Calculated properties

formula	method	remark	O coordination number distribution, CN = 2 [%]	O coordination number distribution, CN = 3 [%]	O coordination number distribution, CN = 4 [%]	O coordination number distribution, CN = 5 [%]
amorphous quaternary In-Al-Zn-O oxide, In:Al:Zn = 3:1:2 by atom count	r²SCAN	a learned potential made the glass; not checked against measurements	0	38	61	1